Crystal	Symmetry	Functional	Formation energy [eV per atom]
CaIn₂Sn	P4/mmm	DFT (r2SCAN)	-0.4
GaGeTe₃	R-3	r2SCAN+rVV10	-0.2